NdSeF (No. 129), (111) surface plane, Nd termination above Se
functional: r²SCAN
remark: 4f levels left out
scalar surface stress ½ Tr f (positive if tensile): 0.9 N/m

Zn2SnO4 (Cmmm), O vacancy, site 4j at 0 0.28 0.5, in the growth that favours it most
functional: r2SCAN with HSE06 band edges
remark: further charges may be stable
formation energy (E_F = E_g/2): -0.23 eV